Formula & Symmetry & Method & Remark & Result & experiment \\
\hline
V3Fe & Fm-3m & DFT (r2SCAN) & - & formation energy -0.06 eV/atom & - \\
PtCa2K3O6 & C2/m, No. 12 & DFT (r2SCAN) & - & field gradient Vzz (Ca) 3.53 ×10²¹ V/m²; field gradient's asymmetry (Ca) 0.11; quadrupole coupling size (Ca) 3.48 MHz; highest NQR line (Ca) 0.745 MHz & - \\
Pt3Pu5 & P6_3/mcm, No. 193 & DFT (r2SCAN) & - & reflectance (450 nm) 54 %; reflectance (550 nm) 58 %; reflectance (633 nm) 59 %; reflectance (650 nm) 59 % & - \\
Bi4O5I2 & P2_1, No. 4 & r2SCAN shifted to the HSE06 gap+SOC & - & refractive index at 589 nm (at 23° from a) 2.62; refractive index at 589 nm (at 33° from c) 2.70; refractive index at 589 nm (along b) 2.72 & - \\
C4H10Hg2O6P2 & P21/c & hybrid DFT (HSE06) & - & calculated least direct gap 4.66 eV; calculated band gap with spin-orbit coupling 4.53 eV; calculated least direct gap with spin-orbit coupling 4.67 eV & - \\
HgGe2S2 & R-3m, No. 166 & hybrid DFT (HSE06) & - & calculated band gap 0.45 eV & - \\
Sn2PdIrCa & P4/nmm, No. 129 & DFT (r2SCAN) & - & resistivity times mean free path along worst axis 30.0 ×10⁻¹⁶ Ω m² & - \\
Mn5Mo2WB2 & P4/mbm, No. 127 & DFT (r2SCAN) & - & mean Bader charge (W) -0.10 e; mean Bader charge (Mo) 0.49 e; mean Bader charge (Mn) 0.22 e; mean Bader charge (B) -0.99 e & - \\
PbSrCs2Br6 & P4/mmm, No. 123 & r2SCAN shifted to the HSE06 gap+SOC & - & refractive index at 589 nm (across c) 2.12; refractive index at 589 nm (along c) 1.90 & - \\
PtNi4Y & Cmmm, No. 65 & DFT (r2SCAN) & - & shear modulus 80.5 GPa; Young's modulus 209 GPa; Poisson ratio 0.30; density 10.1 g/cm³; hydrostatic bulk modulus 174 GPa; universal anisotropy index 0.12 & - \\
Nd3B2N4 & Immm, No. 71 & DFT (r2SCAN) & - & elastic constant (C44) 106 GPa; elastic constant (C55) 72.1 GPa; elastic constant (C66) 73.5 GPa & - \\
ZnFeSc4 & C2/c, No. 15 & DFT (r2SCAN) & elastically unstable & elastic constant (C11) 104 GPa; elastic constant (C12) 32.6 GPa; elastic constant (C13) 51.8 GPa; elastic constant (C22) 98.7 GPa; elastic constant (C23) 52.4 GPa; elastic constant (C33) 85.6 GPa & - \\
Eu(SO4)(OH) & P21/c & DFT (r2SCAN) & - & mean Bader basin volume (Eu) 14.7 Å³; mean Bader basin volume (H) 2.3 Å³; mean Bader basin volume (S) 3.3 Å³; mean Bader basin volume (O) 13.8 Å³ & - \\
RhSrSb & Pnma, No. 62 & DFT (r2SCAN) & - & permittivity at 633 nm (ε1) -0.31; permittivity at 633 nm (ε2) 6.9 & - \\
Ac2AgRbF8 & Pmmm, No. 47 & DFT (r2SCAN) & - & mean Bader basin volume (Rb) 23.5 Å³; mean Bader basin volume (Ag) 21.1 Å³; mean Bader basin volume (Ac) 21.5 Å³; mean Bader basin volume (F) 15.7 Å³ & - \\
Zn3Sc2Ge & Pmm2, No. 25 & DFT (r2SCAN) & - & nearest neighbours (Zn–Zn) 2.42 Å; nearest neighbours (Zn–Ge) 2.49 Å; nearest neighbours (Sc–Zn) 2.91 Å; nearest neighbours (Sc–Ge) 2.93 Å & - \\
PtCdNa2O4 & P2/m, No. 10 & r2SCAN shifted to the HSE06 gap & - & refractive index at long wavelengths 2.13; electronic permittivity 4.54; refractive index at 589 nm 2.21; birefringence at long wavelengths 0.210; birefringence at 589 nm 0.240; onset of direct absorption at 1 per μm 3.14 eV & - \\
ZnAgMg & Imma, No. 74 & DFT (r2SCAN) & - & permittivity at 633 nm (ε1) -19; permittivity at 633 nm (ε2) 17 & - \\
Ba2PH & P21/c & r2SCAN+rVV10 & - & mean Bader charge (Ba) 1.32 e; mean Bader charge (P) -1.89 e; mean Bader charge (H) -0.75 e & - \\
Ba2MgSi2O7 (barium magnesium disilicate) & C2/c, No. 15 & hybrid DFT (HSE06) & - & calculated band gap 6.25 eV & Ba2MgSi2O7 (phase not stated): band gap 7.44 eV (approximate, host of Eu-doped phosphor, photoluminescence excitation) \\
PbPtS2O8 & C2/m, No. 12 & DFT (r2SCAN) & - & formation energy -1.26 eV/atom & - \\
Ir2TiCa & P4/mmm, No. 123 & DFT (r2SCAN) & - & wavelength (dip in reflectance) 630 nm; reflectance (dip in reflectance) 46 % & - \\
Sn2Ga3IrY3 & P-62m, No. 189 & DFT (r2SCAN) & - & absorption of a small sphere in water (400 to 700 nm) 10 μm²/μm³; absorption of a small sphere in water (700 to 1350 nm) 2.5 μm²/μm³ & - \\
VUCsO6 & P2_1/c, No. 14 & DFT (r2SCAN) & - & electron density of states mass 7.9 m_e; effective density of conduction states at 300 K 5.6e+20 per cm³; distance to the next conduction band 0.00 eV; hole mass 6.2 m_e; hole density of states mass 6.5 m_e; effective density of valence states at 300 K 4.2e+20 per cm³ & - \\